{"formula": "CH₃CH₂OH* dissociation to CH₂CH₂OH* + H* on F/Mo(110) with 10.7 F atoms/nm²", "case": "slab area 1.12 × 10⁻¹⁴ cm² per cell", "xc": "harmonic transition-state theory on r²SCAN+rVV10//rev-vdW-DF2", "remark": "the same calculation in rev-vdW-DF2 missed its lab check on clean surfaces' barriers; the layer has a lower arrangement that the search missed; the layer rearranges into a higher form than its reference, and a lower one may exist; any barrier to entering the layer is left out", "log10(s_r) at 300 °C, with s_r the reactive sticking coefficient without blocking by the layer": -0.9}